Calculated properties

At the HSE06 level, Sr2CaO2I2 (C2/m) shows a computed min. direct gap of 4.508 eV.